- gaseous pyrrole: PBE0-D3(BJ)//ωB97X-D3(BJ) first vertical ionization energy 8.26 eV, IP_ad 8.04 eV
- gaseous AlHF2, name: difluorohydridoaluminium: r2SCAN-D4//ωB97X-D3(BJ) (remark: this method's mean absolute error is over its lab check's limit) first vertical ionization energy 12.73 eV
- gaseous La(OMe)2, name: dimethoxolanthanum: PBE0-D3(BJ)//ωB97X-D3(BJ) (remark: not checked against measurements) first vertical ionization energy 5.00 eV, IP_ad 4.82 eV, vertical electron affinity 0.57 eV, adiabatic EA 0.56 eV, negative-ion vertical detachment energy 0.63 eV
- gaseous ZrCpBr2, name: dibromo(cyclopentadienyl)zirconium: B2GP-PLYP-D3(BJ)//ωB97X-D3(BJ) (remark: not checked against measurements) first vertical ionization energy 6.83 eV, IP_ad 6.78 eV, vertical electron affinity 0.77 eV
- gaseous Si(SiH3)F3, name: trifluoro(silyl)silane: B2GP-PLYP-D3(BJ)//ωB97X-D3(BJ) first vertical ionization energy 11.79 eV, IP_ad 10.47 eV
- gaseous VO(NH2)2, name: diamidooxovanadium: B2GP-PLYP-D3(BJ)//ωB97X-D3(BJ) (remark: not checked against measurements) first vertical ionization energy 7.39 eV, IP_ad 7.27 eV, vertical electron affinity 0.06 eV, adiabatic EA 0.55 eV, negative-ion vertical detachment energy 1.29 eV
- gaseous SiCl, name: chlorosilylidyne radical: CCSD(T)//ωB97X-D3(BJ) (remark: not checked against measurements) first vertical ionization energy 7.43 eV, vertical electron affinity 1.05 eV, negative-ion vertical detachment energy 1.39 eV
- gaseous LuI2, name: lutetium diiodide: ωB97M-V//ωB97X-D3(BJ) (remark: not checked against measurements) first vertical ionization energy 6.88 eV, IP_ad 6.80 eV, adiabatic EA 2.02 eV